First-principles data

- Ni3Si (space group Pm-3m), Na migration by the vacancy mechanism, on Ni's site, paired with a vacancy of Ni: PBEsol on r2SCAN geometries (remark: not checked against measurements) impurity–vacancy binding energy (positive if attractive) 0.52 eV
- titanium disilicide (space group Cmcm), vacancy-mediated migration of germanium, Si-site substitution plus Si vacancy, a < c < b cell convention: optB86b-vdW on r2SCAN geometries (remark: not checked against measurements) impurity–vacancy binding energy (positive if attractive) 0.22 eV
- NiAl (space group Pm-3m), Re migration by the vacancy mechanism, on Ni's site, paired with a vacancy of Ni: PBEsol on r2SCAN geometries (remark: not checked against measurements) impurity–vacancy binding energy (positive if attractive) 0.07 eV
- AlTa2C (space group P6_3/mmc), vacancy-mediated migration of bismuth, on the Al sublattice, in a pair with one Al vacancy: RPBE on r2SCAN geometries (remark: not checked against measurements; may not be converged with the cell's size) impurity–vacancy binding energy (positive if attractive) 0.53 eV
- ruthenium monoaluminide (space group Pm-3m), vacancy-mediated migration of titanium, Ti substituting for Ru together with an Ru vacancy as the initial state, whose lowest-energy solute-vacancy complex places Ti on an Al site: r2SCAN (remark: not checked against measurements; the host rearranges differently round the pair and the lone vacancy) impurity–vacancy binding energy (positive if attractive) 0.59 eV
- ZrB2 (space group P6/mmm), Re migration by the vacancy mechanism, on Zr's site, paired with a vacancy of Zr: r2SCAN (remark: not checked against measurements; may not be converged with the cell's size) impurity–vacancy binding energy (positive if attractive) 0.82 eV
- tantalum(III) nitride (space group P-62m), vacancy-mediated migration of potassium, on the Ta sublattice, in a pair with one Ta vacancy: r2SCAN (remark: not checked against measurements; may not be converged with the cell's size) impurity–vacancy binding energy (positive if attractive) 1.12 eV
- WSi2 (space group I4/mmm), Cd migration by the vacancy mechanism, on Si's site, paired with a vacancy of Si: RPBE on r2SCAN geometries (remark: not checked against measurements; may not be converged with the cell's size) impurity–vacancy binding energy (positive if attractive) 0.01 eV